Compound, Symmetry, Method, Result
Ti4CoAg, P4/mmm, r²SCAN, saturation magnetic polarisation J_s 0.065 T; spin polarization ratio at the Fermi level 6 %
inverse spinel copper(II) gallate, "P4_122, No. 91", r²SCAN, average volume per atom 10.2 Å³ per atom
monoclinic C6H20Cl4N4, "C2/m, No. 12", r2SCAN+rVV10, hole eff. mass (12° from bc-plane normal) 3.2 m0; m* of holes at 12° from the c-axis 11 m0; hole effective mass along the b axis 12 m0
orthorhombic Au4Sn3Bi, "Cmmm, No. 65", r²SCAN, real relative permittivity (n² − k²) at 633 nm -26; imaginary permittivity ε″ at 633 nm 22
Ti2O3F, Pnnm, r2SCAN+U, enthalpy of formation -3.33 eV atom⁻¹
tetragonal Ba2MgAu4Ga3, "P-4m2, No. 115", r²SCAN, real relative permittivity (n² − k²) at 633 nm -9.7; imaginary permittivity ε″ at 633 nm 21
rhombohedral TaNb6Co6, "R-3m, No. 166", r²SCAN, average volume per atom 14.3 Å³ per atom
rhombohedral Na2TiPoO6, "R3, No. 146", r²SCAN, average volume per atom 13.1 Å³ per atom